Crystal & Symmetry & Method & Remark & Calculated bandgap [eV] \\
\hline
HoWB₄ & #55 & HSE06 & 4f levels left out & 0.40 \\